## ordered PbZr0.5Ti0.5O3 (R3m), Au in an interstitial position (Au_{i})
DD-RSH-CAM results
nearest-neighbour distance dNN of Au (neighbour: O), charge +5: 1.97 angstrom
nearest-neighbour distance dNN of Au (neighbour: O), charge +3: 1.99 angstrom
nearest-neighbour distance dNN of Au (neighbour: O), charge +1: 2.09 angstrom
nearest-neighbour distance dNN of Au (neighbour: O), charge -1: 2.40 angstrom